DFT-PBEsol predicts that TaNb2N3 (R32, No. 155) (-3% biaxial strain in the (0001) plane) has an ε⊥ (normal to the (0001) plane) of 1.211 %.

DFT (r2SCAN) predicts that LiPdGaF6 (P-31c, No. 163) (+2% biaxial strain in the (0001) plane) has an ε⊥ (normal to the (0001) plane) of -2.496 %.

DFT-PBEsol predicts that β-Si3N4 (P63/m) (-0.8% biaxial strain in the (0001) plane) has an ε⊥ (normal to the (0001) plane) of 0.355 %.

DFT-PBEsol predicts that wurtzite CdO (P63mc) (-1% biaxial strain in the (0001) plane) has an ε⊥ (normal to the (0001) plane) of 1.636 %.

DFT-PBEsol predicts that Co4NiSi10 (R-3m) (+1% biaxial strain in the (0001) plane) has an ε⊥ (normal to the (0001) plane) of -0.705 %.

DFT-PBE gives hexagonal CsMgCl3 (-3% biaxial strain in the (0001) plane) an ε⊥ (normal to the (0001) plane) of 0.524 %.

PBE+D3(BJ) gives InGaS2 (P-3m1, No. 164) (-1.5% biaxial strain in the (0001) plane) an ε⊥ (normal to the (0001) plane) of 0.863 %.

DFT-PBEsol predicts that alpha-Li3N (-1% biaxial strain in the (0001) plane) has an ε⊥ (normal to the (0001) plane) of 0.095 %.